Formula; Theory; Result
CdI2-type iron(II) iodide; r²SCAN+rVV10; average volume per atom 31.1 Å^3/atom
CdI2-type magnesium iodide; SevenNet-0+D3(BJ) (machine-learned potential); bulk modulus K 16 GPa